Computed values

According to HSE06@PBE, Ga4Cl7 [R-3m, no. 166] has a calculated direct gap E_g,dir of 4.090 eV.

At the Stillinger-Weber (force field) level, Cd7S5Se2 [R3m, no. 160] (-1% uniaxial strain along [1-100]) shows an E_strain of 0.787 meV per atom and an axial stress under uniaxial loading (tensile positive) of -0.982 GPa.

At the r²SCAN level, 1:2 ordered perovskite Ba3MgNb2O9 (at 2.5 GPa) shows a m_e* of 0.78 m0.

At the GGA-PBEsol level, ordered Hf0.5Ti0.5O2 [P-3m1, no. 164] shows a volume of 26.8 A^3/atom.

According to SevenNet-l3i5 (machine-learned potential), Mg4ZrSiO8 [C2/m, no. 12] has a formation energy per atom of -2.74 eV per atom.

At the PET-OMat-S (machine-learned potential) level, Heusler NbRu2Al shows an isotropic shear modulus μ (Hill approximation) of 113.4 GPa, an E_Hill of 291.2 GPa, an elastic modulus C11 of 382.2 GPa, an elastic modulus C12 of 145.5 GPa, an elastic modulus C44 of 110.2 GPa and a Poisson's ratio (Hill) of 0.284.

At the GFN1-xTB (tight binding) level, WSSe [Cm] (remark: doubtful) shows a m_e* of 0.88 m0.

According to GFN1-xTB (tight binding), PbGe7 [Pmm2, no. 25] (+4.5% shear strain between [100] and [010]) has a density of states within about 0.2 eV of the Fermi energy of 0.057 states/eV per atom, an E_strain of 3.623 meV per atom and a shear stress of 0.966 GPa.

According to LDA, Ti4CN3 [Cmmm, no. 65] has a volume of 9.3 A^3/atom.

At the GLLB-SC level, CuInW2O8 [C2/c, no. 15] (+0.5% biaxial strain in the (001) plane) shows a calculated direct gap E_g,dir of 1.787 eV.

At the TPSS level, ordered Hg0.5Zn0.5Se0.5Te0.5 [R3m, no. 160] shows a formation energy per atom of -0.28 eV per atom.

According to LDA, GeYSbS4 [I-4m2, no. 119] (on the lattice of GeBiSbS4) has a calculated E_gap of 0.00 eV.